First-principles data

Within DFT (PBEsol), Al3P2As (P3m1) (+1% uniaxial strain along [0001]) is found to have a V/N of 21.4 Å³/atom.